r2SCAN meta-GGA run on bulk Si (Fd-3m) containing O_Si defects at a site fraction of 0.781% (3.9×10²⁰ cm⁻³), periodic dopants (q = 0, site sym. mm2), undoped r2SCAN cell, w/o SOC (remark: not checked against measurements; one dopant per cell can't show mixed charge states) finished: no. of free carriers per dopant (host conduction or valence band) = 0.00